First-principles data

r2SCAN meta-GGA gives LuZrFe8B2 in P6/mmm a theoretical density of 8.12 g/cm³, a decomposition energy (negative if stable) of 107 meV/atom, a cohesive energy of the solid of 5.17 eV/atom and a D(EF) of 0.48 per eV per atom.
r²SCAN+rVV10 predicts that SnRh2ZnO6 in C2/m has an E_f of -1.36 eV/atom.